## α-gallium nitride, substitutional zinc on the gallium site neighboring substitutional cadmium on the gallium site (Zn_Ga–Cd_Ga), charge 0, spin 1, about C1 symmetry, nucleus: Ga with 4 N at 1.90 to 1.95 Å, 3.36 Å from the atom with the most spin
r2SCAN on HSE06 geometries results
remark: the isotropic part lacks core polarization; in a test radical the isotropic part was over 25% off the all-electron value
isotropic hyperfine parameter a(⁶⁹Ga): -37.9 MHz
dipolar hyperfine coupling T(⁶⁹Ga) (A∥ = A_iso + 2T): 0.67 MHz